gamma-Ca2SiO4, ε_biax = -4.5% in the (001) plane; r2SCAN; maximum first-shell bond length around silicon 1.648 angstrom; strain component in the direction normal to (001) 3.433 %
Ca3SiSe (space group Imma, no. 74); r2SCAN; maximum first-shell bond length around silicon 3.016 angstrom
Sn3Si2C3 (space group Amm2), at 3 GPa; PBE; maximum first-shell bond length around silicon 2.640 angstrom; ΔV/V0 -4.465 %
Ge3Si5 (space group Cm, no. 8), [100] axis strained uniaxially by +0.75%; PBEsol; maximum first-shell bond length around silicon 2.412 angstrom; mean ε_trans -0.135 %
ZrTiTa2Si2 (space group Amm2, no. 38), external pressure of 6 GPa; r2SCAN; maximum first-shell bond length around silicon 2.928 angstrom; ΔV/V0 -3.666 %
PtPd2NiSi4 (space group Pm, no. 6), ε_biax = -1.6% in the (001) plane; PBE; maximum first-shell bond length around silicon 2.831 angstrom; strain component in the direction normal to (001) 1.639 %
WTi3Si4 (space group Pm), -0.5% uniaxial strain along [100]; PBEsol; maximum first-shell bond length around silicon 2.716 angstrom; mean ε_trans 0.137 %
Co4Ge7Si (space group C2, no. 5), [100] axis strained uniaxially by -0.75%; PBE; maximum first-shell bond length around silicon 2.416 angstrom; mean ε_trans 0.198 %
GeSi2O6 (space group C222, no. 21), [001] axis strained uniaxially by -1.5%; PBEsol; maximum first-shell bond length around silicon 1.619 angstrom; mean ε_trans 0.650 %
HfZrSi3 (space group Cc, no. 9), ε_biax = -2.4% in the (001) plane; r2SCAN; maximum first-shell bond length around silicon 3.240 angstrom; strain component in the direction normal to (001) 3.404 %
GeSi3C3Sn (space group Cm), +2% uniaxial strain along [100]; PBEsol; maximum first-shell bond length around silicon 2.014 angstrom; mean ε_trans -0.416 %
GeSiN2O (space group Cm), +1.5% biaxial strain in the (001) plane; PBE; maximum first-shell bond length around silicon 1.772 angstrom; strain component in the direction normal to (001) -0.426 %